| Crystal | System | Theory | Remark | Reaction energy of the ligand's uptake [eV] |
|---|---|---|---|---|
| (100) surface of β-ZrF4 | reaction Zr(Me2amd)* + F* + H(Me2amd)(g) → Zr(Me2amd)2* + HF(g) (Me2amd = N,N'-dimethylacetamidinate) at a top Zr atom (originally bonded to 6 F), 1.54 nm² cell | RPBE//r²SCAN+rVV10 | not checked against measurements; a state may be metastable | 2.12 |
| ScF3(100) surface at its five-coordinated site | reaction Sc(acac)2* + F* + Hacac(g) → Sc(acac)3* + HF(g) at a top Sc atom (originally bonded to 5 F), 1.62 nm² cell | HSE06-D3(BJ)//r²SCAN+rVV10 | not checked against measurements; a state may be metastable; crowded by its periodic images; includes a rearrangement of the surface | 1.87 |
| fluorinated β-Ga2O3(010) with 11.6×10¹⁴ F/cm² | reaction Ga* + CO(g) → Ga(CO)* at a top Ga atom (originally bonded to 3 F and 2 O), 1.37 nm² cell | HSE06-D3(BJ)//r²SCAN+rVV10 | not checked against measurements; the surface is metastable, as it has a lower form | -0.75 |
| clean NiO(100) surface | reaction Ni(acnac)* + Hacnac(g) → Ni(acnac)2* + H* (on O) (acnac = 4-iminopent-2-en-2-olate) at a top Ni atom (originally bonded to 5 O), 1.38 nm² cell | ωB97M-V//r²SCAN+rVV10 | not checked against measurements | -1.64 |
| MgF2 surface with (110) orientation | reaction Mg* + F* + CH3OH(g) → Mg(OCH3)* + HF(g) at a top Mg atom (originally bonded to 5 F), 1.58 nm² cell | rev-vdW-DF2//r²SCAN+rVV10 | not checked against measurements | 0.63 |
| fluorinated monoclinic HfO2(-111), with 18.3 F per nm² | reaction Hf* + F* + NH3(g) → Hf(NH2)* + HF(g) at a top Hf atom (originally bonded to already come out onto the surface, 6.3 Å from its site, and has 6 F), in a rebuilt form of the surface, 1.31 nm² cell | HSE06-D3(BJ)//r²SCAN+rVV10 | not checked against measurements; the surface has many rebuilt forms, and lower ones may exist; the surface is metastable, as it has a lower form | 0.77 |
| amorphous AlF3 | reaction Al* + F* + Hhfac(g) → Al(hfac)* + HF(g) at a top Al atom (originally bonded to 5 F), 1.39 nm² cell | RPBE//r²SCAN+rVV10 | not checked against measurements; one site of one small amorphous model | 0.28 |
| GaF3(01-12) at its fivefold site | reaction Ga(NMe2)2* + F* + HNMe2(g) → Ga(NMe2)3* + HF(g) at a top Ga atom (originally bonded to 5 F), 2.01 nm² cell | RPBE//r²SCAN+rVV10 | not checked against measurements; a state may be metastable | 1.13 |